DFT results

crystal	space group	method	E_form [eV atom⁻¹]
orthorhombic Ca2AlGaN2	Ima2	PET-MAD-S 1.6 (machine-learned potential)	-0.92